We ran r2SCAN+rVV10 on tetragonal Cu27Se20 (copper selenide) (P-4) (remark: with most of the surface rearranged) and found that its weighted surface energy γ̄ (Wulff shape) is 0.49 J/m2, its flatness of the Wulff construction is 1, its elongation of the Wulff shape is 1, its sphericity of the equilibrium crystal shape is 0.91 and its nanoparticle formation energy (size 5 nm) is -0.092 eV atom⁻¹.
We ran r2SCAN+rVV10 on tetragonal Ti-W-Re compound TiWRe (I4mm) and found that its weighted surface energy γ̄ (Wulff shape) is 3.71 J/m2, its flatness of the Wulff construction is 1.02, its elongation of the Wulff shape is 1, its sphericity of the equilibrium crystal shape is 0.97 and its nanoparticle formation energy (size 5 nm) is 0.114 eV atom⁻¹.
When tetragonal BaLaO (barium lanthanum oxide) (P4/nmm) is calculated with PBEsol, the weighted surface energy γ̄ (Wulff shape) is 0.47 J/m2, the flatness of the Wulff construction is 1.223, the elongation of the Wulff shape is 1, the sphericity of the equilibrium crystal shape is 0.92 and the nanoparticle formation energy (size 5 nm) is -1.712 eV atom⁻¹.
We ran r2SCAN+rVV10 on tetragonal Ga-Al-Bi compound GaAlBi2 (I-42d) (face: (1 1 6)) and found that its weighted surface energy γ̄ (Wulff shape) is 0.57 J/m2, its flatness of the Wulff construction is 1, its elongation of the Wulff shape is 1.05, its sphericity of the equilibrium crystal shape is 0.94, its nanoparticle formation energy (size 5 nm) is 0.162 eV atom⁻¹ and its A({116})/A_total from the Wulff construction is 0.0 %.
We ran r2SCAN on orthorhombic Y-Zr-Ga compound YZrGa3 (Cmmm) (remark: with most of the surface rearranged) and found that its weighted surface energy γ̄ (Wulff shape) is 0.926 J/m2, its Wulff area fraction of the main facet family is 47 %, its flatness of the Wulff construction is 2.06, its elongation of the Wulff shape is 1.02, its sphericity of the equilibrium crystal shape is 0.83 and its nanoparticle formation energy (size 5 nm) is -0.432 eV atom⁻¹.
We ran r2SCAN on monoclinic Fe-Ga compound Fe6Ga (C2/m) and found that its weighted surface energy γ̄ (Wulff shape) is 2.29 J/m2, its flatness of the Wulff construction is 1.01, its elongation of the Wulff shape is 1.013, its sphericity of the equilibrium crystal shape is 0.96 and its nanoparticle formation energy (size 5 nm) is 0.137 eV atom⁻¹.
When monoclinic PbAl2Ge2O8 (P2_1/c) is calculated with r2SCAN+rVV10, the weighted surface energy γ̄ (Wulff shape) is 1.14 J/m2, the Wulff area fraction of the main facet family is 21 %, the flatness of the Wulff construction is 1.23, the elongation of the Wulff shape is 1, the sphericity of the equilibrium crystal shape is 0.918 and the nanoparticle formation energy (size 5 nm) is -2.215 eV atom⁻¹.
We ran r2SCAN on Hf4BN2 (R-3m) and found that its weighted surface energy γ̄ (Wulff shape) is 2.21 J/m2, its Wulff area fraction of the main facet family is 36 %, its flatness of the Wulff construction is 1, its elongation of the Wulff shape is 1, its sphericity of the equilibrium crystal shape is 0.92 and its nanoparticle formation energy (size 5 nm) is -1.118 eV atom⁻¹.